Na2HI in P4/mmm | DFT-PBE (remark: doubtful: the cell and its end members may not have kept one structure) | E_mix (ref. NaI and NaH, both Fm-3m) 194.8 meV/atom
SnIn2Au in #187, in the AuAg2Sn lattice | DFT-PBEsol | product of resistivity and electron mean free path along the c direction 7.511 10⁻¹⁶ Ω m²